First-principles data

When the RhHF + H⁻ channel of DEA to gaseous RhH2F is calculated with B2GP-PLYP-D3(BJ)//ωB97X-D3(BJ) (remark: not checked against measurements; a species has a lower, rearranged form), the reaction threshold energy from thermochemistry at 0 K is 2.21 eV. We ran PBE0-D3(BJ)//ωB97X-D3(BJ) on the gas-phase dissociative ionization e⁻ + CF2 → CF⁺ + F + 2 e⁻ and found that its reaction threshold energy from thermochemistry at 0 K is 14.63 eV. We ran B2GP-PLYP-D3(BJ)//ωB97X-D3(BJ) on the gas-phase dissociative ionization e⁻ + TiCl3(OSiH3) → TiCl3 + SiH3O⁺ (rearranged) + 2 e⁻ (remark: not checked against measurements) and found that its reaction threshold energy from thermochemistry at 0 K is 11.09 eV. When the gas-phase dissociative ionization e⁻ + TaO(OMe)2 → TaO(OMe) + OCH3⁺ (rearranged) + 2 e⁻ is calculated with PBE0-D3(BJ)//ωB97X-D3(BJ) (remark: not checked against measurements), the reaction threshold energy from thermochemistry at 0 K is 12.29 eV. We ran B2GP-PLYP-D3(BJ)//ωB97X-D3(BJ) on the gas-phase ion-pair formation e⁻ + Al(allyl) → Al⁺ + allyl⁻ + e⁻ (remark: not checked against measurements) and found that its reaction threshold energy from thermochemistry at 0 K is 8.04 eV. When the gas-phase ion-pair formation e⁻ + SiMe2Et → SiMeEt⁺ + CH3⁻ + e⁻ is calculated with ωB97M-V//ωB97X-D3(BJ) (remark: not checked against measurements), the reaction threshold energy from thermochemistry at 0 K is 10.15 eV. When the dissociative (e,2e) reaction of gas-phase InH2 leading to neutral InH and the H⁺ ion is calculated with ωB97M-V//ωB97X-D3(BJ) (remark: not checked against measurements), the reaction threshold energy from thermochemistry at 0 K is 14.90 eV. We ran r2SCAN-D4//ωB97X-D3(BJ) on the gas-phase dissociative ionization e⁻ + Ga(EtCp)Me2 → GaMe2⁺ + EtCp + 2 e⁻ (remark: not checked against measurements) and found that its reaction threshold energy from thermochemistry at 0 K is 8.77 eV. When dissociative electron attachment to gas-phase YCl3(OH2) producing YCl3⁻ and H2O is calculated with CCSD(T)//ωB97X-D3(BJ) (remark: not checked against measurements), the reaction threshold energy from thermochemistry at 0 K is -0.35 eV. We ran ωB97M-V//ωB97X-D3(BJ) on the gas-phase dissociative ionization e⁻ + NCl2 → NCl⁺ + Cl + 2 e⁻ (remark: not checked against measurements) and found that its reaction threshold energy from thermochemistry at 0 K is 12.77 eV. When the gas-phase ion-pair formation e⁻ + CrO2F2 → CrOF2⁺ + O⁻ + e⁻ is calculated with PBE0-D3(BJ)//ωB97X-D3(BJ) (remark: not checked against measurements; the double hybrid and the other functionals disagree), the reaction threshold energy from thermochemistry at 0 K is 13.51 eV. When the gas-phase electron-impact dissociative ionization e + SiHCl → SiH⁺ + Cl + 2e is calculated with r2SCAN-D4//ωB97X-D3(BJ) (remark: not checked against measurements), the reaction threshold energy from thermochemistry at 0 K is 12.61 eV.